Compound	Space group	Case	Method	Remark	Top optical phonon [cm-1]
ZrTiS4	No. 164	under +5.4% shear between [0001] and [1-100]	MACE-MPA-0+D3(BJ) (machine-learned potential)	without LO-TO splitting	345